Al3GaTe10 (Cm) by DFT-HSE06 (remark: doubtful: it includes the strain energy of another functional's geometry) -> energy relative to the composition-weighted average of Ga₂Te₅ and Al₂Te₅ in their Cmc21 forms 0.044 meV atom⁻¹